r2SCAN+rVV10//rev-vdW-DF2 gives the elementary step H$_{2}$O* → OH* + H* on the N-terminated (10$\bar{1}$1) surface of ε-phase TaN (remark: the same calculation in rev-vdW-DF2 missed its lab check) an activation barrier from the adsorbed reactant of 0.18 eV and an energy of the transition state relative to the gas-phase reactant of -1.27 eV. RPBE//rev-vdW-DF2 gives the elementary step MoO$_{2}$F* → MoO$_{2}$* + F* on C-covered Mo(110) with 7.1 preadsorbed C atoms per nm² (surface cell area 1.12 nm²) (remark: the surface itself rearranges; the layer has a lower arrangement that the search missed; the barrier may be too high, as the path starts above the reactants' lowest state; the search may have missed a lower arrangement of the layer; may include a further rebuilding of the surface; DFT didn't follow the whole path) an activation barrier from the adsorbed reactant of 0.92 eV. RPBE//rev-vdW-DF2 predicts that the reaction Sc(cyclo[C(CH2)CHCHCHCH])(MeCp)2* → Sc(MeCp)2* + cyclo[C(CH2)CHCHCHCH]* on Al/Sc-terminated Al3Sc(111) (remark: a bond is so stretched that an adsorbate may be little more than its pieces; the path may rise further; the path may not begin at the reactant's pose; only an estimate, as no saddle converged; the top lies below the separated reactants or products) has an activation barrier from the adsorbed reactant of -0.20 eV. rev-vdW-DF2 predicts that the dissociation step c-CH(SiI)CHCHCHCH(ad) → c-C5H5(ad) + SiI(ad) on the Si-terminated (011) facet of PtSi (axis convention b < a < c) (remark: this method missed its lab check) has an activation barrier from the adsorbed reactant of 0.68 eV. r2SCAN+rVV10//rev-vdW-DF2 gives the reaction CCHCH2CCCH2CHC* → CCHCH2CCCHCHC* + H* on Ir(211) (remark: the same calculation in rev-vdW-DF2 missed its lab check) an activation barrier from the adsorbed reactant of 0.67 eV. r2SCAN+rVV10//rev-vdW-DF2 gives *CCHCH(O)CHCHC → *CCHCHC(O)CHC + *H over Ru(10$\bar{1}$5) (remark: the same calculation in rev-vdW-DF2 missed its lab check) an activation barrier from the adsorbed reactant of 1.16 eV. RPBE//rev-vdW-DF2 gives the dissociation of CH$_{2}$* into CH* and H* on the Si-terminated CoSi$_{2}$(111) surface precovered with 16.1 Si atoms/nm² (surface cell area 1.12 nm²) an activation barrier from the adsorbed reactant of 1.74 eV, a reverse activation barrier from the separately adsorbed products of 1.05 eV and an energy of the transition state less that on the clean surface, both relative to the gas of 0.63 eV. rev-vdW-DF2 gives the reaction (EtCp)* → cyclo[C(CHCH3)CHCHCHCH]* + H* on Rh(111) (remark: this method missed its lab check) an activation barrier from the adsorbed reactant of 0.34 eV. r2SCAN+rVV10//rev-vdW-DF2 gives the reaction cyclo[CH(SiCl2)CHCHCHCH]* → cyclo[CH(SiCl)CHCHCHCH]* + Cl* on Ni/Si-terminated NiSi(010) (axes b < a < c) (remark: the same calculation in rev-vdW-DF2 missed its lab check; the saddle has no imaginary mode on a rigid slab) an activation barrier from the adsorbed reactant of 0.39 eV. optB88-vdW//rev-vdW-DF2 predicts that the reaction Al(CH3)2ClF* → Al(CH3)2F* + Cl* on Al-terminated Al3Ta(110) (remark: the same calculation in rev-vdW-DF2 missed its lab check) has an activation barrier from the adsorbed reactant of 0.67 eV. optB88-vdW//rev-vdW-DF2 predicts that the reaction CN* → C* + N* on Al-terminated RuAl(100) (remark: the same calculation in rev-vdW-DF2 missed its lab check) has an activation barrier from the adsorbed reactant of 2.04 eV. optB88-vdW//rev-vdW-DF2 gives the reaction Mo(N(CH3)2)3(NH2)* → Mo(N(CH3)2)3* + NH2* on Mo/N-terminated β-Mo2N(001) (remark: the same calculation in rev-vdW-DF2 missed its lab check) an activation barrier from the adsorbed reactant of 0.49 eV. rev-vdW-DF2 predicts that bond cleavage in CH$_{3}$NH* to yield CH$_{3}$* and NH* on the Si-terminated TiSi(210) slab (bulk cell with b < c < a) (remark: this method missed its lab check) has an activation barrier from the adsorbed reactant of 1.34 eV. optB88-vdW//rev-vdW-DF2 gives the reaction Ni(dmap)* → Ni(CH3N(CH3)CH2C(CH3)O)* + H* on Ni-terminated δ-Ni2Si(100) (axes b < a < c) (dmap: 1-dimethylamino-2-propoxide) (remark: the same calculation in rev-vdW-DF2 missed its lab check) an activation barrier from the adsorbed reactant of 0.89 eV. optB88-vdW//rev-vdW-DF2 gives the cleavage of surface-bound SiI into iodine and silicon adatoms on the Si-terminated (111) face of TiSi$_{2}$ in the C54 structure (remark: the same calculation in rev-vdW-DF2 missed its lab check; the saddle is mainly another motion than the bond's breaking) an activation barrier from the adsorbed reactant of 0.37 eV. RPBE//rev-vdW-DF2 predicts that the reaction Al(EtCp)(CH3)2* → Al(EtCp)(CH3)* + CH3* on Al/Ni-terminated NiAl(110) (remark: the reactant is unbound in this method, so this means little; the top lies below the separated reactants or products) has an activation barrier from the adsorbed reactant of -0.23 eV. optB88-vdW//rev-vdW-DF2 gives the reaction CH3CH2CH2CH* → CH3CH2CH2C* + H* on Al/Ir-terminated IrAl(110) (remark: the same calculation in rev-vdW-DF2 missed its lab check) an activation barrier from the adsorbed reactant of 0.61 eV. optB88-vdW//rev-vdW-DF2 predicts that cleavage of fluorine from surface-bound SiF$_{2}$N(CH$_{3}$)$_{2}$, with SiFN(CH$_{3}$)$_{2}$ and F both staying adsorbed, on tetragonal MoSi$_{2}$(112) terminated by silicon (remark: the same calculation in rev-vdW-DF2 missed its lab check) has an activation barrier from the adsorbed reactant of 0.75 eV. optB88-vdW//rev-vdW-DF2 predicts that the reaction SiClI3* → SiI3* + Cl* on Si-terminated ZrSi2(021) (axes c < a < b) (remark: the same calculation in rev-vdW-DF2 missed its lab check; the path may rise further; only an estimate, as no saddle converged; the top lies below the separated reactants or products) has an activation barrier from the adsorbed reactant of -0.07 eV and an energy of the transition state relative to the gas-phase reactant of -1.01 eV. rev-vdW-DF2 gives the reaction SiH3OC(CH3)(CHC(CH3)(O))* → SiH2OC(CH3)(CHC(CH3)(O))* + H* on Cu(111) (remark: this method missed its lab check; a lower, chelated state may have been missed; it probably has a faster way to split) an activation barrier from the adsorbed reactant of 0.01 eV. r2SCAN+rVV10//rev-vdW-DF2 predicts that the reaction Hf(HN(CH3)2)(N(CH3)2)2(NH)* → Hf(N(CH3)2)2(NH)* + HN(CH3)2* on Hf/N-terminated HfN(100) (remark: the same calculation in rev-vdW-DF2 missed its lab check; the program warned about an electronic state) has an activation barrier from the adsorbed reactant of 1.17 eV. rev-vdW-DF2 gives the reaction Al(CH3)2Cl* → Al(CH3)2* + Cl* on Al-terminated γ-TiAl(110) precovered with 8.8 Cl per nm² (surface cell area 1.37 nm²) (remark: this method missed its lab check on clean surfaces' barriers; the surface itself rearranges; the layer rearranges into a lower form than its reference; an adsorbed state may be short-lived; the barrier may be far too high, as the path may not begin at the reactant's lowest pose; counts from the reactant's rearranged layer; the search may have missed a lower arrangement of the layer; may include a further rebuilding of the surface; the layer is metastable; getting through the layer probably has a higher barrier) an activation barrier from the adsorbed reactant of 1.13 eV. RPBE//rev-vdW-DF2 predicts that the reaction Rh(acac)2* → Rh(acac)* + acac* on Al/Rh-terminated RhAl(110) (acac: acetylacetonate) (remark: the barrier may be far too high, as the path may not begin at the reactant's lowest pose; the top lies below the separated reactants or products) has an activation barrier from the adsorbed reactant of -0.01 eV. RPBE//rev-vdW-DF2 predicts that splitting of chemisorbed AlHI$_{2}$ into adsorbed AlI$_{2}$ and a hydrogen adatom on Al-terminated Al$_{3}$Ti(110) has an activation barrier from the adsorbed reactant of 0.39 eV and an energy of the transition state relative to the gas-phase reactant of -1.13 eV.